Simulation summary

pristine W(110), reaction Hf(NMe2)4 → C8H23HfN4* + H* (by C-H scission; Hf(NMe2)4 = tetrakis(dimethylamido)hafnium) at a full inhibitor layer of butanethiol (bound by BuSH → C4H9* + S* + ½ H2; 2.7 per nm²), less one molecule per cell,, supercell area of 1.48 nm² / r2SCAN+rVV10 (remark: an unconfirmed saddle) / Bader charge of the reacting W atom at the transition state 0.26 e / Bader charge of the reacting C atom at the transition state 0.26 e / Bader charge of the reacting H atom at the transition state -0.22 e